{"compound": "AuCa3Pd2", "space_group": "Cmmm, No. 65", "system": "neutral C interstitial (C_i), 24-site supercell", "method": "HSE06", "remark": "doubtful: a missing or small moment may come from starting with too little spin, or none", "DOS within ~0.4 eV of E_F [states/eV per atom]": 0.313}
{"compound": "Al3Cu2Ga", "space_group": "P-4m2, No. 115", "system": "Au incorporated on the Cu sublattice (AuCu), on 1 of 8 sublattice sites", "method": "r2SCAN", "DOS within ~0.4 eV of E_F [states/eV per atom]": 0.267}
{"compound": "IrLa2Pd3Sn4", "space_group": "C222, No. 21", "system": "Zn incorporated on the Pd sublattice (ZnPd) (4-fold site), on 1 of 9 sublattice sites", "method": "GAM", "DOS within ~0.4 eV of E_F [states/eV per atom]": 0.671}
{"compound": "B2FeRh5Sc2", "space_group": "P4/mbm, No. 127", "system": "Zr incorporated on the Sc sublattice (ZrSc), on 1 of 8 sublattice sites", "method": "PBEsol", "energy of substitution [eV]": 0.3}
{"compound": "LaPdSb2", "space_group": "P4/nmm", "method": "PBEsol", "ΔE_f [eV atom⁻¹]": -0.9}
{"compound": "AgAu9Cu2", "space_group": "Cmmm, No. 65", "method": "HISS", "DOS within ~0.4 eV of E_F [states/eV per atom]": 0.213, "ΔH_mix relative to Au3Cu (P4/mmm) and Au3Ag (P4/mmm) [meV per atom]": 15.06}
{"compound": "Al2AsGaSb2", "space_group": "Cm, No. 8", "method": "PBEsol", "bulk modulus B [GPa]": 59}
{"compound": "Fe5Co3", "space_group": "R-3m", "system": "Ru substituting for Fe (next to 5 Co and 3 Fe), 1 in 20", "method": "r2SCAN+rVV10", "DOS within ~0.4 eV of E_F [states/eV per atom]": 0.327, "spin polarization near E_F [%]": -13.24, "total spin moment m_s of the cell [μ_B]": 75.75, "largest local magnetic moment (spin contribution) [μ_B]": 3.026}
{"compound": "Co5Ta4", "space_group": "I4/mmm, No. 139", "system": "(100) surface, 4.0-Å-thick slab", "method": "PBEsol+SOC", "work function [eV]": 4.0}
{"compound": "Ag3AuIn2Ni6", "space_group": "P3m1, No. 156", "system": "neutral missing Ag atom (VAg) (site 2 of 3), 36-site supercell", "method": "r2SCAN+SOC", "DOS within ~0.4 eV of E_F [states/eV per atom]": 1.071}
{"compound": "GeSi3W2", "space_group": "P2_1/m, No. 11", "system": "neutral missing Ge atom (VGe), 24-atom host supercell, chemical potentials taken from the elemental phases", "method": "HSE06", "remark": "doubtful: it includes the strain energy of another functional's geometry", "E_form [eV]": 2.5}
{"compound": "Al10Nb3Ti3", "space_group": "Cmmm, No. 65", "system": "neutral missing Ti atom (VTi) (next to 8 Al and 4 Ti), 32-atom host supercell, chemical potentials taken from the elemental phases", "method": "PBEsol", "E_form [eV]": 1.8}